Calculated properties

Crystal; Space group; System; Functional; Remark; Result
the transition state of the gas-phase protolysis Ru(MeCp)2 + HCl → Ru(MeCp)Cl + MeCpH; -; "singlet path; MeCpH: 1-methylcyclopentadiene"; ωB97X-D3(BJ); -; "bond-forming H···C distance 1.15 Å; Mayer bond order of the developing hydrogen–carbon bond 0.77"
bond-breaking attack by aqueous OH⁻, with N(CH3)4⁺ present, on the Si–C bond of the low-k SiOCH model cluster Si(OSiH3)(OH)2–CH3; -; 3 further explicit waters, etchant at 1 mol/L, its parts already together, associative path; ωB97M-V/SMD//B3LYP-D4; "this method missed its lab check; the change with temperature is unreliable; B3LYP-D4 and ωB97M-V disagree, so the saddle may be misplaced"; "largest free energy barrier at 80 °C measured from the reactants or any preceding minimum 131.5 kJ/mol; log10(k_Eyring/s⁻¹) per bond at 80 °C with 1 mol/L pre-associated etchant -6.6"
monoclinic ZrO2; No. 14; niobium-silicon pair (NbZr–SiZr), charge 0, C1 symmetry; r²SCAN; -; "average distance between the defect Si atom and 3 neighboring O atoms 1.657 Å; total magnetic moment (spin contribution) 1 Bohr magnetons"
Ta(CH3)3(NH2)Cl2* → Ta(CH3)2(NH2)Cl2* + CH3* on TaN(10-11) (ε phase, N-term.); -; -; r2SCAN+rVV10//rev-vdW-DF2; "the same calculation in rev-vdW-DF2 missed its lab check; a bond is so stretched that an adsorbate may be little more than its pieces; a pose with a barely broken bond is lower; no saddle was found on the path; further bonds break past the saddle"; activation energy along the proposed path, from the adsorbed reactant 0.00 eV
amorphous InZnO_x (In/Zn = 2/1); -; "Zn atom (bonded to 5 O; 2.90 Å from the defect) at interstitial H (charge -1; as H on metal; nearest metals Zn at 1.8 Å, In at 1.9 Å, Zn at 2.3 Å, Zn at 2.9 Å and In at 3.5 Å)"; r²SCAN; "such values missed their lab check; a learned potential made the glass; usually not the lowest form at this charge"; "⁶⁷Zn C_Q -22.3 MHz; quadrupolar asymmetry parameter ηQ 0.52"
amorphous multicomponent oxide with In, Ga and Zn cations in a mole ratio of 2:1:3; -; "O atom (bonded to 1 In, 1 Ga and 2 Zn; 3.19 Å from the defect) at an O vacancy holding one H (charge +1; as H on metal; the missing O was bonded to 3 In and 1 Zn; nearest metals In at 2.0 Å, Zn at 2.3 Å, In at 2.4 Å, In at 2.5 Å and Zn at 2.8 Å)"; r²SCAN; "such values missed their lab check; a learned potential made the glass; the sign means little, as η is near 1"; "¹⁷O quadrupole coupling constant (C_Q) 2.96 MHz; quadrupolar asymmetry parameter ηQ 0.97"
molybdenite (MoS2); No. 194; rhenium-hydrogen pair (Re_Mo–H_i), 2H polytype, at the measured lattice, charge 0, Cs symmetry, local vibrational mode: the 3rd highest of 3, a bend or wag of H across its bond to S; r²SCAN; -; "Δω_harm (H→D at the defect) -200.5 cm^-1; ν(H)/ν(D) (harmonic, H → D at the defect) 1.388; harmonic frequency shift Δω for ³⁴S substituting for one ³²S at a distance of 1.39 Å from the defect's hydrogen -0.5 cm^-1"
hydroxylated wurtzite ZnO(0001) with a bridging OH density of 5.6 × 10¹⁴ cm⁻²; -; "surface O atom (bonded to H and Zn, and to C of the adsorbate; donating an H bond to O; 0.7 Å above the adsorbate-free surface's top heavy atom) beside intact adsorbed C2H4, coverage 0.92 per nm²"; HSE06 ΔSCF on r2SCAN+rVV10 geometries; "the slab has an unscreened polarization field; the slab's own field lowers the top's lines by roughly 0.2 eV against the substrate's; a bond of the surface opens"; "O 1s core-level binding energy (CLBE, from the surface's pre-adsorption vacuum level, aligned to one measured peak) 535.31 eV; ΔEB(O 1s) relative to the substrate line 2.19 eV"
HfZrO4; No. 7; fluorine-yttrium pair (FO–YHf), polar orthorhombic phase, Hf and Zr in alternate (001) planes, charge +1, spin 1/2, on the O site with 2 Hf and 1 Zr at a mean 2.11 Å, about C1 symmetry, nucleus: Zr with 7 O at 2.05 to 2.24 Å, 2.17 Å from the atom with the most spin; HSE; a lower, rearranged state exists; "quadrupole interaction constant eQV_zz/h for zirconium-91 30.9 MHz; electric field gradient asymmetry parameter 0.14; spin-up minus spin-down electron count in the atom's Voronoi cell -0.021 electrons; site-projected net spin of s character (PAW sphere) -0.003 electrons; p contribution to the site's PAW-sphere spin magnetisation -0.001 electrons; d-orbital spin population in the atom's PAW sphere -0.016 electrons"
CH3CH2I on Rh(111) with 1.3 hfac nm⁻² preadsorbed; -; 1.57 nm² cell, hfac: hexafluoroacetylacetonate; RPBE//rev-vdW-DF2; "the same calculation in rev-vdW-DF2 missed its lab check on clean surfaces; the clean surface's cell may differ in width"; change in adsorption energy relative to the clean surface (positive = weaker binding) -0.07 eV
an O vacancy near the interface of SiO2 on the polar faces of GaN; -; 6.1 Å into the amorphous SiO2 from interface 1, the Ga face, (0001), of GaN against SiO2, total charge 0, reaction: Si-Si + a free H atom → Si• + H-Si, or a bridge of H; HISS; "one path at one site in one model; the start is hardly a minimum; not checked against measurements"; initial-state energy vs. neutral site plus a gas-phase H atom 0.05 eV
Hf/Ir(100), single adatom at a close-packed step; -; -; transition-state theory on r2SCAN+rVV10; this method missed its lab check on barriers; "hop-over (roll-over) step-descent rate per path at 25 °C 1.5e-22 s⁻¹; hop-over (roll-over) step-descent rate per path at 100 °C 1.1e-15 s⁻¹; hop-over (roll-over) step-descent rate per path at 250 °C 7.2e-08 s⁻¹; hop-over (roll-over) step-descent rate per path at 400 °C 0.0016 s⁻¹"
amorphous In-Ga-Zn oxide (In:Ga:Zn = 1:1:4); -; "O atom (neighbours Zn at 1.96 Å (which has 4 O), Zn at 2.04 Å (4 O), Zn at 2.05 Å (4 O), In at 2.14 Å (5 O); 2.43 Å from the defect) at an O vacancy (charge +2; the missing O was bonded to 1 In and 3 Zn; nearest metals Zn at 1.8 Å, Zn at 2.0 Å, Zn at 2.2 Å, In at 2.4 Å and Ga at 3.5 Å)"; r²SCAN; "such values missed their lab check; a learned potential made the glass; the sign means little, as η is near 1"; "¹⁷O quadrupole coupling constant (C_Q) -2.04 MHz; quadrupolar asymmetry parameter ηQ 0.80"
monoclinic HfO2(010) between TiN(001) electrodes; -; "N atom (bonded to 5 Ti at 2.09 to 2.21 Å and 1 Hf at 2.16 Å; 3.0 Å from the defect's centre; in the electrode's outer plane) at F on N's site (in the electrode's outer plane) in a stack"; r²SCAN; "one small model of the interface; the stack has a lower, rebuilt form"; ground-state atoms-in-molecules (AIM) charge on N -1.88 e
amorphous InGaO_x (In/Ga = 1/1); -; "O atom (bonded to 2 In and 1 Ga; 3.66 Å from the defect) at an O vacancy (charge +2; the missing O was bonded to 1 In and 3 Ga; nearest metals Ga at 2.2 Å, Ga at 2.3 Å, Ga at 2.3 Å, In at 2.7 Å and Ga at 3.0 Å)"; HSE06 on r2SCAN geometries; "such values missed their lab check; a learned potential made the glass"; ¹⁷O quadrupole coupling constant (C_Q) 5.40 MHz
shorted FeCAP made of (001)-oriented Pca21 Hf0.5Zr0.5O2 and Mo(110) electrodes; -; 8 cation planes thick, ordered alloy, bcc Mo strained to fit the film, abrupt single-domain model, polarization counted from cubic fluorite, with 1/2 O removed and 1/2 N added for each outermost cation at its top interface, at the top electrode; r2SCAN+rVV10; "this method missed its lab check; includes any change in the interface's bonding"; "n-type Schottky barrier for P away from the electrode relative to P toward it 0.04 eV; effective screening length 0.003 Å"
Mo; No. 229; Pt randomly substituted for Mo, 12.0 per 100 lattice sites; r2SCAN on PBEsol geometries; -; Fermi-level DOS per atom 0.69 states/(eV atom)
MoF6* + H* → MoF5* + HF* on Mo/Si-terminated tetragonal MoSi2(110); -; -; r2SCAN+rVV10//rev-vdW-DF2; this method puts whole depositions too far uphill; reaction energy relative to isolated adsorbed species, without coadsorbate interactions -0.66 eV
amorphous In-Ga-Zn oxide (In:Ga:Zn = 3:2:1); -; "O atom (bonded to 3 In; 2.59 Å from the defect) at interstitial H (charge -1; as H on metal; nearest metals In at 1.9 Å, In at 1.9 Å, Zn at 2.3 Å, In at 2.7 Å and Ga at 3.3 Å)"; HSE06 on r2SCAN geometries; "such values missed their lab check; a learned potential made the glass; usually not the lowest form at this charge"; ¹⁷O quadrupole coupling constant (C_Q) 5.81 MHz
gaseous Rh(NH2)2; -; name: diamidorhodium; CCSD(T)//ωB97X-D3(BJ); "not checked against measurements; this method's vertical and adiabatic electronic energies are in an impossible order, so at least one is poor"; EA_vert 1.27 eV
the reaction W(CH3)(CH)* → W(CH)* + CH3* on W(110); -; -; harmonic transition-state theory on RPBE//rev-vdW-DF2; -; "log10(kf/s⁻¹) at 200 °C 5.5; log10(kf/s⁻¹) at 300 °C 6.7; log10(kf/s⁻¹) at 400 °C 7.6; log10 kb (s⁻¹ per site, unit coverages) at 300 °C 8.8"
β-Si3N4(0001) surface terminated with 6.0 NH2 and 6.0 NH per nm²; -; "band of the bend of NH bonded to two Si (one mode per cell) at the reacting site after the step N-MoF5* + N2H4 → N-MoF4(NHNH2)* + HF (earlier: MoF6 binds at N-H and loses F as HF; one surface proton had also moved), 1.5 nm² cell"; GGA-PBEsol; "not checked against measurements; the product may have lower forms"; infrared band strength per cell for out-of-plane polarisation 1.5 km/mol
P63mc 4H-SiC with 2.78% Pb occupancy of the Si sublattice (1.3×10²¹ cm⁻³); -; periodic array of neutral dopants, site beside 4 C (hexagonal), at the undoped r2SCAN lattice, site symmetry 3m, no spin-orbit coupling; TASK on r2SCAN geometries; "not checked against measurements; another form is close in energy, and other methods may prefer it"; cell volume times rms matrix element of the dopant potential between conduction states separated by 0.79 Å⁻¹ and lying 0.40 eV from the band edge 16 eV Å³
InAl3As4; No. 215; gold on the indium site (AuIn), an ordered alloy; HSE; "spin-orbit coupling matters here, and is left out; less sure for a partly filled d or f shell; a lower state may be missing"; "(+1/0) level relative to the valence band maximum 0.26 eV; (+1/0) level's depth below the conduction band minimum 1.89 eV; (0/-1) level relative to the valence band maximum 0.63 eV; (0/-1) level's depth below the conduction band minimum 1.52 eV"
CH3CH(CH3)NH2(ads) → CH3CH(CH3)NH(ads) + H(ads) on NiSi(010) (Ni/Si termination, b < a < c); -; -; harmonic transition-state theory on RPBE//rev-vdW-DF2; -; "log10(kf/s⁻¹) at 200 °C 7.1; log10(kf/s⁻¹) at 300 °C 8.1; log10(kf/s⁻¹) at 400 °C 8.8; log10 kb (s⁻¹ per site, unit coverages) at 300 °C 6.2; reactive sticking coefficient at 300 °C (log10) -3.9"
α-cristobalite SiO2(101) surface, reconstructed and NH2-decorated, after 3.7 HCl/nm² have adsorbed; -; 1.63 nm² cell; HSE06//r2SCAN+rVV10; the surface is metastable, as it has a lower form; vacuum level shift relative to the unmodified surface, referenced to the electrostatic potential deep in the slab 1.81 eV
InAlP2; P-4m2; Mg on In's site, with the pure elements as reservoirs; rev-vdW-DF2 with HSE06 band edges; not checked against measurements; "formation energy with the Fermi level at midgap -0.59 eV; equilibrium charge state for a mid-gap Fermi level -1 e"
amorphous InZnO_x (In/Zn = 1/3); -; "Zn atom (bonded to 3 O; 3.89 Å from the defect) at interstitial H (charge +1; as a hydroxyl; nearest metals Zn at 2.3 Å, Zn at 2.5 Å, In at 2.6 Å, In at 2.9 Å and Zn at 2.9 Å)"; r²SCAN; "not checked against measurements; a learned potential made the glass; includes a lasting rearrangement of the glass; without the cell's charged background, about 0.2 eV higher per unit of positive charge; with the core hole its sign may differ"; "initial-state ΔBE(Zn 1s) vs. the Zn mean in the defect-free film 0.92 eV; initial-state ΔBE(Zn 1s) vs. the same atom without the defect 0.10 eV"
vacant Si site near the interface of SiO2 on 4H-SiC(11-20); -; 0.7 Å into the 4H-SiC from interface 1, at a site bonded to 3 C + 1 O; TASK; "one site in one model; the defect moves or rebonds away from this site; includes a wider rearrangement of the stack; its rebonding leaves an atom further out short of a bond; the same calculation in HSE06 missed its lab check"; "effective electron correlation energy, U_eff, of the defect in charge state 0 0.03 eV; effective electron correlation energy, U_eff, of the defect in charge state -1 -0.86 eV; effective electron correlation energy, U_eff, of the defect in charge state -2 0.63 eV"
Pt_6 on hydroxylated monoclinic HfO2(-111), terminal OH density 2.3 nm⁻², bridging OH density 2.3 nm⁻²; -; lowest flat-lying form; r2SCAN+rVV10; the flat form isn't level; "minimum Pt–Pt distance within the cluster 2.46 Å; minimum distance to surface H atoms 2.00 Å; Q_Bader of the cluster -0.18 e; net spin magnetization of the cluster by Hirshfeld partitioning 2.0 Bohr magnetons; binding energy of the cluster to the surface, relative to the free cluster in the same frozen geometry (positive if bound) 7.07 eV"
adsorbed layer of P atoms on Al/Ru-terminated RuAl(110); -; 1.01 nm² cell; rev-vdW-DF2; not checked against measurements; "mean energy of formation per adsorbate from PH3(g) and H2(g) at 1.0 per nm² -2.03 eV; mean energy of formation per adsorbate from PH3(g) and H2(g) at 3.9 per nm² -2.06 eV; mean energy of formation per adsorbate from PH3(g) and H2(g) at 5.9 per nm² -1.73 eV; mean energy of formation per adsorbate from PH3(g) and H2(g) at 7.9 per nm² -1.56 eV; mean energy of formation per adsorbate from PH3(g) and H2(g) at 9.9 per nm² -1.43 eV; mean energy of formation per adsorbate from PH3(g) and H2(g) at 11.8 per nm² -1.28 eV"
wurtzite GaN; No. 186; ruthenium on the gallium site (RuGa), charge 0, spin 1/2, about Cs symmetry, nucleus: Ru with 4 N at 2.00 to 2.04 Å, part of the defect and with the most spin; PBEsol on HSE06 geometries; -; spin-up minus spin-down electron count in the atom's Voronoi cell 0.603 electrons